- GeAsS₃ in No. 12: evGW0@r²SCAN (remark: doubtful) optical extinction coefficient at a wavelength of 589 nm 0.000
- GaSb₃S₃Te₃ in No. 6, uniaxial [010] strain of -1.5%: r²SCAN+D3(BJ) (remark: doubtful) optical extinction coefficient at a wavelength of 589 nm 2.894
- Ag2Bi2ZrO4Se2 in I4/mmm, +0.75% biaxial strain in the (001) plane: r2SCAN (remark: doubtful) optical extinction coefficient at a wavelength of 589 nm 0.928
- BeHg₃S₄ in No. 215, at 2 GPa: HSE06 (remark: doubtful: the k-mesh, or the interpolation on it, may be too coarse) optical extinction coefficient at a wavelength of 589 nm 0.234